{"formula": "tetragonal Mg2ZrTiO6", "sg": "I4/m", "xc": "MACE-MPA-0 (machine-learned potential)", "atomic volume [A^3/atom]": 11.8}
{"formula": "MnS", "sg": "Cmc21", "case": "+0.75% uniaxial strain along [100]", "xc": "PBEsol", "remark": "doubtful", "average electron effective mass [m0]": 1.26}
{"formula": "trigonal Ag2MnSiO4", "sg": "P-3m1", "xc": "PBE+U", "net magnetization [μB/atom]": 0.40}
{"formula": "CsBiO2", "sg": "R-3m", "xc": "PBE", "lowest Γ-point phonon frequency excluding acoustic modes (imaginary reported as negative) [1/cm]": -95.67}
{"formula": "orthorhombic NiCuAl2", "sg": "Imm2", "xc": "PBE", "density of states N(E) averaged over approximately EF ± 0.2 eV [states/eV per atom]": 0.381, "mean Fermi speed [10⁵ m/s]": 6.653}
{"formula": "HfTiS2Se2", "case": "atomically thin sheet, +1.6% biaxial strain in its plane", "xc": "HSE03", "ionization potential [eV]": 6.20}
{"formula": "KTiAsCl2", "sg": "P-6m2", "xc": "PET-OMat-S (machine-learned potential)", "lowest Γ-point phonon frequency excluding acoustic modes (imaginary reported as negative) [1/cm]": 73.38}
{"formula": "tetragonal ordered Sc0.5Ga0.5N", "sg": "P4/mmm", "case": "on the lattice of ScAlN2", "xc": "PBEsol", "bulk modulus [GPa]": 261}
{"formula": "orthorhombic Sn2GeSiO8", "sg": "Cmmm", "case": "-3% uniaxial strain along [010]", "xc": "PBE0@PBE", "calculated E_gap [eV]": 4.19}
{"formula": "AlB2N2P", "sg": "P3m1", "xc": "MACE-MPA-0 (machine-learned potential)", "bulk modulus [GPa]": 207}
{"formula": "hexagonal AgAl4", "sg": "P-6m2", "case": "-2% biaxial strain in the (11-20) plane", "xc": "PET-MAD-S 1.6 (machine-learned potential)", "atomic volume [A^3/atom]": 16.0}
{"formula": "rhombohedral Y2Sc4GaN7", "sg": "R3m", "xc": "LDA", "remark": "doubtful: it includes the strain energy of another functional's geometry", "heat of formation [eV/atom]": -1.91}